| Crystal | Symmetry | Functional | Remark | Mixing enthalpy with respect to I4/mmm Ta2Ru3 and I4/mmm Nb2Ru3 [meV/atom] |
|---|---|---|---|---|
| Nb1 Ru3 Ta1 | Cmcm, no. 63 | r²SCAN-L | doubtful: it includes the strain energy of another functional's geometry | -0.061 |